First-principles data

With HSE06, we obtain for the plumbic oxide(001) surface (space group Pnma) (thickness t = 11.3 Å) (remark: doubtful: it includes the strain energy of another functional's geometry) a specific surface energy of 1.12 J m⁻². Calculations on the (100) surface of Rb2GeClBr3 (space group Immm) (5.2 Å film) with r2SCAN yield a specific surface energy of 0.13 J m⁻². Calculations on the Zr4CoPt(100) surface (space group I422) (thickness t = 9.7 Å) with LDA (remark: doubtful: it includes the strain energy of another functional's geometry) yield a specific surface energy of 2.29 J m⁻². With N12, we obtain for the Ag2SiSe3(010) surface (space group P21/c) (thickness t = 3.4 Å) (remark: doubtful: it includes the strain energy of another functional's geometry) a specific surface energy of 0.17 J m⁻².